Simulation summary

formula, space group, case, method, remark, energy of formation [eV per atom]
Sn3HfSe4S4, "Cm, No. 8", "m/n superlattice, m = 2, n = 2", r²SCAN+rVV10, doubtful: it includes the strain energy of another functional's geometry, -0.78